Simulation summary

tetragonal Dy2CuGa (P4/mmm) was studied in DFT-HSE06 (remark: not the ground state), where its volume equals 22.1 Å³ per atom.